Simulation summary

non-crystalline SiO2 carrying 4.1 OH per nm² of surface, N atom (in a molecule with no bond to the surface; bonded to H, C and N; donating an H bond to O) of intact adsorbed 1,2,4-triazole, coverage 0.69 per nm²
functional: HSE06 ΔSCF on r²SCAN+rVV10 geometries
remark: not checked against measurements; one small patch, and a learned potential made the glass; the surface is metastable, as it has a lower form
core-level N 1s binding-energy shift (relative to N bonded to H, C and N in gaseous triazole): -0.23 eV

β-Si3N4, complex of an O interstitial and a B-on-Si substitution, charge -1, atom: N with 1 O at 1.52 Å, 1 B at 1.65 Å and 2 Si at 1.79 to 1.87 Å, 1.5 Å from the defect
functional: PBEsol ΔSCF on r²SCAN geometries
remark: such values missed their lab check
core-level N 1s binding-energy shift (relative to the same site in the perfect crystal): 1.43 eV
core-level N 1s binding-energy shift (relative to the mean over N's sites in the perfect crystal): 1.53 eV